First-principles data

Crystal & System & Functional & Remark & ¹⁷O quadrupolar coupling constant C_Q [MHz] \\
\hline
underdense amorphous InGaZnO4 of density 5.24 g/cm³ & O atom (bonded to 1 In, 1 Ga and 2 Zn; to 1 In, 1 Ga and 1 Zn without the defect; 3.09 Å from the defect) at interstitial H (charge -1; as a hydroxyl; nearest metals Ga at 2.5 Å, In at 2.6 Å, Zn at 2.8 Å, In at 3.0 Å and In at 3.1 Å) & HSE06 on r2SCAN geometries & such values missed their lab check; a learned potential made the glass; metals trap two of the electrons, and in HSE06 such forms are almost never as stable as charge +1 & 3.88 \\